Q: What does optB88-vdW//rev-vdW-DF2 give for the reaction Ni(CH2CHCH2)(Cp)* → Ni(cyclo[CCHCHCHCH])(CH2CHCH2)* + H* on Ni/Si-terminated NiSi(111) precovered with 2.6 H per nm² (1.16 nm² cell) (remark: the same calculation in rev-vdW-DF2 missed its lab check on clean surfaces' barriers; the layer rearranges into a higher form than its reference, and a lower one may exist)?
A: The activation barrier from the adsorbed reactant is 1.01 eV and the energy of the transition state less that on the clean surface, both relative to the gas is 0.54 eV.

Task: estimate the RPBE//r²SCAN+rVV10 result for the reaction Hf(acnac)* + 3 F* → Hf vacancy + HfF3(acnac)(g) (acnac = 4-iminopent-2-en-2-olate) at a top Hf atom (originally bonded to 6 F; already out on the surface, 6.3 Å from its lattice site) on fluorinated monoclinic HfO₂(-111) surface at a F coverage of 18.3 nm⁻² (with surface reconstruction, 1.31 nm² surface cell) (remark: not checked against measurements; the surface has many rebuilt forms, and lower ones may exist; the surface is metastable, as it has a lower form).
Answer: desorption energy of the etch product 0.09 eV

Q: What does r²SCAN give for Ge-doped GaP (F-43m, 6.25% of P sites substituted, 1.5×10²¹ cm⁻³) (periodically repeated neutral dopants, lattice constants fixed at the undoped r2SCAN values) (remark: not checked against measurements)?
A: The change from spin-orbit coupling in the Fermi level's depth in the band (undoped host with as many holes in rigid bands) is 0.027 eV.

Q: What does r²SCAN+rVV10//rev-vdW-DF2 give for the reaction Cu(iPr-amd)* → Cu(CH3CH(CH2)NC(CH3)NCH(CH3)CH3)* + H* on Al-terminated θ-CuAl2(001) precovered with 16.4 H per nm² (1.83 nm² cell, iPr-amd: N,N'-diisopropylacetamidinate) (remark: the same calculation in rev-vdW-DF2 missed its lab check on clean surfaces' barriers; the surface itself rearranges; the layer rearranges into a higher form than its reference, and a lower one may exist; may include a further rebuilding of the surface; any barrier to entering the layer is left out)?
A: The energy of the transition state relative to the gas-phase reactant is -2.56 eV.